Ti4Ge2N7 (P-3m1) by r2SCAN meta-GGA -> calculated band gap 0.00 eV